First-principles data

Crystal  Space group  Method  R at λ = 450 nm [%]  R at λ = 550 nm [%]  R at λ = 633 nm [%]  R at λ = 650 nm [%]
Sc₁₂Cu₆In  Im3̄  r2SCAN  50  58  60  61